Calculated properties

rVV10 gives a neutral selenium monovacancy (site 2 of 2) in ordered HfS₁.₆Se₀.₄ (P3m1) (calculated in a cell of 45 atoms) (remark: doubtful: the moment doesn't fit the electron count, so bands are partly filled on this k-mesh) a M_tot per cell of 1.28 μB and a largest atomic spin magnetic moment of 0.166 μB.
rVV10 gives Cu₂CrS₄ (I4̄2m) a minimum optical phonon frequency ω_min at the Γ point (imaginary modes negative) of 90.22 cm-1.
HSE12 predicts that AgCl (R3m) has a computed bandgap of 3.08 eV. Experiment gives AgCl (Fm-3m) a band gap of 3.25 eV (0 K, indirect).
LDA gives the (101) surface of CoPt (I41/amd) (10.0 Å film) a vacuum work function of 5.31 eV.
PBEsol gives LaZnSi(112̄0) surface (P6̄m2) (4.2 Å thick) a density of states within about 0.2 eV of the Fermi energy of 1.061 states/eV per atom.
LDA gives a neutral tellurium monovacancy (site 1 of 2) in Y₄SiPTe₂ (P2/m) (vs. pure elements, 32 atoms/cell) (remark: doubtful: it includes the strain energy of another functional's geometry) a formation enthalpy of 4.30 eV.
r2SCAN+rVV10 predicts that Pb₂TaRuO₆(112̄0) surface (R3̄) (8.5 Å thick) has an E_vac − E_CBM of 4.40 eV.
PBEsol gives PtAu (Cmmm) a density of states within about 0.2 eV of the Fermi energy of 0.580 states/eV per atom and an avg. Fermi velocity v_F of 6.827 10⁵ m/s.
PBEsol gives Ag₂Te₂Se(010) surface (C2/m) (8.2 Å thick) a density of states within about 0.2 eV of the Fermi energy of 0.391 states/eV per atom.
r2SCAN gives Nb₂Mo(001) surface (I4/mmm) (4.9 Å thick) a surface energy σ of 2.57 J/m^2.
r2SCAN gives a neutral copper monovacancy in Ni₈CuSn₂Sb (Cm) (calculated in a cell of 48 atoms) a density of states within about 0.4 eV of the Fermi energy of 0.786 states/eV per atom.
optB88-vdW gives ZrPdIn₂(001) surface (Cmcm) (13.9 Å thick) a computed bandgap of 0.00 eV.
LDA gives a neutral germanium monovacancy (site 3 of 4) in ordered Ge₀.₄Si₀.₆ (Cm) (calculated in a cell of 30 atoms) a computed E_LUMO − E_HOMO of 0.000 eV.
SevenNet-l3i5 (machine-learned potential) predicts that Ge₃C₂(110) surface (Imm2) (11.4 Å thick) has a surface energy σ of 1.34 J/m^2.
HSE06 gives a neutral astatine-on-silver antisite in Ca₂AgO₆At (R3) (vs. pure elements, 40 atoms/cell) (remark: doubtful: it includes the strain energy of another functional's geometry) a formation enthalpy of -0.83 eV.
SOGGA predicts that a potassium-for-barium substitution (10-fold site) in BaIrO₃ (C2/c) (1 out of 6) (remark: doubtful: it includes the strain energy of another functional's geometry) has an energy of substitution of 2.95 eV.
HISS predicts that Cd2Zn3STe4 (R3m) has a computed bandgap of 1.37 eV.
PET-OMAD-S (machine-learned potential) predicts that Cu₄Sn (P4/nbm) has an enthalpy of formation of 0.11 eV per atom.
BLYP predicts that Ru substituting for Si in Mg2SiO4 (Cmc21) (1 in 6) (remark: doubtful: differences from other cells or methods may come from unequal k-meshes, smearings or other settings) has a largest atomic spin magnetic moment of 1.392 μB.
PBEsol gives Li₄Ba₂AsP₃ (Amm2) an enthalpy of formation of -0.86 eV per atom.
r2SCAN gives a neutral Ca vacancy in Ca2NBr (R-3m) (28-atom cell) an average nearest-neighbor outward relaxation at the defect site of 0.223 Å and a largest displacement magnitude among host-lattice atoms of 0.226 Å.
SevenNet-l3i5 (machine-learned potential) predicts that CsRbBr₂F₂ (Cmcm) has a polycrystalline shear wave velocity of 1.276 km s⁻¹ and a Debye temperature from elastic constants of 135.7 K.
r2SCAN predicts that perovskite BiInO₃(100) surface (Pna2₁) (8.9 Å thick) has an E_vac − E_CBM of 3.50 eV.
PBEsol predicts that HgZn₄STe₄ (R3m) has an enthalpy of formation of -0.37 eV per atom.
r2SCAN+rVV10 predicts that Ni substituting for Al in gamma-TiAl (P4/mmm) (1 in 16) has a density of states within about 0.4 eV of the Fermi energy of 0.842 states/eV per atom.
HSE06 gives a copper-for-palladium substitution in MgRh₂PdB (P2/m) (1 out of 6) a density of states within about 0.4 eV of the Fermi energy of 0.537 states/eV per atom.
r2SCAN gives ordered Ga₀.₅Al₀.₅Sb (C222) an enthalpy of formation of 0.08 eV per atom.
HSE06 gives LaIrAl₃(100) surface (I4mm) (10.7 Å thick) a vacuum work function of 3.82 eV.
LDA predicts that Ge substituting for Sb in Ti4C2SbP (P-6m2) (1 in 4) (remark: doubtful: it includes the strain energy of another functional's geometry) has an energy of substitution of -0.66 eV.
r2SCAN+SOC predicts that a fluorine-for-carbon substitution in Hf₄GaGeC₂ (P6̄m2) (1 out of 8) has a density of states within about 0.4 eV of the Fermi energy of 0.333 states/eV per atom.
HISS predicts that a vanadium-for-tellurium substitution in a sheet of Te₂SeO₇ (1 out of 8) (remark: doubtful) has an ionization potential (IP) of 9.68 eV.
r2SCAN predicts that the (110) surface of K3CrH6 (Fm-3m) (11.9 Å film) has a surface energy σ of 0.39 J/m^2.